Computed values

Within hybrid DFT (HSE06), a P dopant on an O site (P$_{O}$) in hafnon (hafnium(IV) silicate) (remark: a further charge may be stable; not checked against measurements) is found to have a highest stable charge state of 5 e and a q$_{min}$ (lowest stable charge state) of -1 e.

A Cr dopant on a Sc site (Cr$_{Sc}$) in Al$_7$N$_8$Sc [Cm, No. 8] (atomically ordered alloy) was studied in DD-RSH-CAM (remark: a charge may not be stable; this method missed its lab check), where its highest stable charge state equals 2 e.

Within r2SCAN with HSE06 band edges, Zr on Cd's site in zinc-blende CdS [F-43m] (remark: a further charge may be stable) is found to have a highest stable charge state of 2 e and a q$_{min}$ (lowest stable charge state) of 0.00 e.

Si at an interstitial site (Si$_{i}$) in hafnium zirconate (HfZrO$_4$) [P2$_1$, No. 4] (atomically ordered alloy) was studied in DD-RSH-CAM (remark: a lower state may be missing; a further charge may be stable; this method missed its lab check), where its highest stable charge state equals 4 e and its q$_{min}$ (lowest stable charge state) equals -4 e.

A Sn dopant on an Al site (Sn$_{Al}$) in wurtzite aluminium nitride [P6$_3$mc, No. 186] was studied in hybrid DFT (HSE06) (remark: this method missed its lab check), where its highest stable charge state equals 1 e and its q$_{min}$ (lowest stable charge state) equals -1 e.

Within DD-RSH-CAM, W on Zr's site in monoclinic ZrO2 [P21/c] is found to have a highest stable charge state of 2 e.

Within hybrid DFT (HSE06), interstitial W in 3C-SiC [F-43m] (remark: a lower state may be missing; a charge may not be stable; this method missed its lab check) is found to have a highest stable charge state of 4 e.

Within r2SCAN with HSE06 band edges, interstitial Mo in C [Fd-3m] (remark: a lower state may be missing) is found to have a highest stable charge state of 1 e and a q$_{min}$ (lowest stable charge state) of -1 e.

P on Si's site in Si2CN4 [Aea2] was studied in r2SCAN with HSE06 band edges (remark: this method missed its lab check), where its highest stable charge state equals 1 e and its q$_{min}$ (lowest stable charge state) equals -1 e.

C on O's site in ferroelectric LiTaO3 [R3c] was studied in r2SCAN with HSE06 band edges (remark: a further charge may be stable), where its highest stable charge state equals 4 e and its q$_{min}$ (lowest stable charge state) equals -2 e.

Within r2SCAN with HSE06 band edges, a Sn dopant on a Hf site (Sn$_{Hf}$) in o-hafnium(IV) oxide [Pca2$_1$, No. 29] (remark: a further charge may be stable) is found to have a highest stable charge state of 0.00 e and a q$_{min}$ (lowest stable charge state) of -2 e.

Mn on Y's site in YAl3N4 [Cm] (an ordered alloy) was studied in DD-RSH-CAM (remark: the carriers may be the host's own; a charge may not be stable; a further charge may be stable; this method missed its lab check), where its highest stable charge state equals 3 e.

Within hybrid DFT (HSE06), a Ge dopant on a Ga site (Ge$_{Ga}$) in CuAu-ordered AlAs$_2$Ga (atomically ordered alloy) (remark: a further charge may be stable; this method missed its lab check) is found to have a highest stable charge state of 1 e and a q$_{min}$ (lowest stable charge state) of 0.00 e.

Interstitial Fe in diamond cubic Si [Fd-3m] was studied in DD-RSH-CAM (remark: a lower state may be missing; a charge may not be stable; this method missed its lab check), where its highest stable charge state equals 2 e.

Within DD-RSH-CAM, a Sb dopant on an Al site (Sb$_{Al}$) in AlAs$_4$In$_3$ [P$\bar{4}$3m, No. 215] (atomically ordered alloy) is found to have a highest stable charge state of 2 e and a q$_{min}$ (lowest stable charge state) of 0.00 e.

A F dopant on a Se site (F$_{Se}$) in zinc-blende ZnSe [F$\bar{4}$3m, No. 216] was studied in DD-RSH-CAM (remark: this method missed its lab check), where its highest stable charge state equals 1 e and its q$_{min}$ (lowest stable charge state) equals -1 e.

A P dopant on a Ge site (P$_{Ge}$) in hexagonal germanium(IV) oxide was studied in r2SCAN with HSE06 band edges (remark: a further charge may be stable; this method missed its lab check), where its highest stable charge state equals 1 e and its q$_{min}$ (lowest stable charge state) equals 0.00 e.

An In dopant on a Sn site (In$_{Sn}$) in tetragonal rutile tin(IV) oxide was studied in r2SCAN with HSE06 band edges (remark: a further charge may be stable; this method missed its lab check), where its highest stable charge state equals 0.00 e and its q$_{min}$ (lowest stable charge state) equals -1 e.

A Se dopant on a P site (Se$_{P}$) in AsIn$_4$P$_3$ [P$\bar{4}$3m, No. 215] (atomically ordered alloy) was studied in DD-RSH-CAM (remark: this method missed its lab check), where its highest stable charge state equals 1 e and its q$_{min}$ (lowest stable charge state) equals 0.00 e.

Within hybrid DFT (HSE06), Mo-substitutional Mg in freestanding ML 2H-MoS$_2$ (remark: a charge is only barely stable) is found to have a most positive stable charge state of 1 e and a q$_{min}$ (stable charge states) of -2 e.

Within hybrid DFT (HSE06), B at an interstitial site (B$_{i}$) in monoclinic diarsenic triselenide (remark: a charge may not be stable; a lower state may be missing; this method missed its lab check) is found to have a highest stable charge state of 3 e.

Cl on O's site in anatase TiO2 [I41/amd] was studied in r2SCAN with HSE06 band edges (remark: a further charge may be stable; this method missed its lab check), where its highest stable charge state equals 1 e and its q$_{min}$ (lowest stable charge state) equals 0.00 e.

Ge on Al's site in AlSb [F-43m] was studied in hybrid DFT (HSE06) (remark: this method missed its lab check), where its highest stable charge state equals 1 e and its q$_{min}$ (lowest stable charge state) equals -1 e.

Within r2SCAN with HSE06 band edges, Cr on Si's site in alpha-Si3N4 [P31c] (on the 6c site with 4 N neighbours at a mean 1.74 Å) (remark: a charge may not be stable; the carriers may be the host's own; this method missed its lab check) is found to have a highest stable charge state of 2 e.

Within DD-RSH-CAM, a P dopant on a Ti site (P$_{Ti}$) in lead zirconate titanate 50/50 (Pb$_2$ZrTiO$_6$) [R3m, No. 160] (remark: this method missed its lab check) is found to have a highest stable charge state of 1 e and a q$_{min}$ (lowest stable charge state) of -1 e.

Within r2SCAN with HSE06 band edges, Ru on B's site in zinc-blende BP [F-43m] is found to have a highest stable charge state of 1 e and a q$_{min}$ (lowest stable charge state) of -1 e.

Ru at an interstitial site (Ru$_{i}$) in sinoite (disilicon dinitride oxide) was studied in r2SCAN with HSE06 band edges (remark: a lower state may be missing), where its highest stable charge state equals 2 e.

A Pt dopant on a Ga site (Pt$_{Ga}$) in IGZO (ZnInGaO$_4$) [R3m, No. 160] was studied in DD-RSH-CAM, where its highest stable charge state equals 2 e and its q$_{min}$ (lowest stable charge state) equals -1 e.

Within hybrid DFT (HSE06), a Mo dopant on a Sc site (Mo$_{Sc}$) in bixbyite scandium sesquioxide (at the 8a Wyckoff position with 6 O nearest neighbours, average distance 2.12 Å) is found to have a highest stable charge state of 3 e and a q$_{min}$ (lowest stable charge state) of -1 e.

Within hybrid DFT (HSE06), Na at an interstitial site (Na$_{i}$) in tungstia (WO$_3$) [P2$_1$/c, No. 14] (remark: a lower state may be missing; this method missed its lab check) is found to have a highest stable charge state of 1 e and a q$_{min}$ (lowest stable charge state) of 0.00 e.

Interstitial Cu in wurtzite BeO [P63mc] was studied in r2SCAN with HSE06 band edges (remark: a lower state may be missing; the carriers may be the host's own; a charge may not be stable; a further charge may be stable), where its highest stable charge state equals 3 e.

Within hybrid DFT (HSE06), Ga on Bi's site in rhombohedral Bi2Te3 [R-3m] (remark: a further charge may be stable; a charge may not be stable; this method missed its lab check) is found to have a highest stable charge state of 0.00 e and a q$_{min}$ (lowest stable charge state) of -2 e.